Calculated properties

β-digallium triselenide [Cc], neutral point defect V_Ga (site 2 of 2), supercell of 30 atoms / r2SCAN meta-GGA / average outward displacement of the defect's nearest neighbors: -0.297 Å / largest atomic shift in the host crystal: 1.028 Å
K3TaO8 [I-42m], neutral point defect V_O (5-fold site), 24-atom supercell, referenced to the pure elements / SevenNet-0 (machine-learned potential) / defect formation energy: -0.26 eV